DFT results

monoclinic ordered Ge0.25Si0.75O2 [C2, monoclinic] was studied in GGA-PBEsol, where its electron band mass equals 0.59 m₀. Within GGA-PBEsol, tetragonal Sr3HfTi2O9 [P4/mmm, tetragonal] is found to have an electron band mass of 0.61 m₀.